Q: What does r2SCAN give for ZnBiO$_2$Cl (P4mm, No. 99)?
A: The volume is 18 A^3/atom.

Q: What does HSE06 give for InBe$_2$LiTe$_4$ (Pc, No. 7)?
A: The volume is 27 A^3/atom.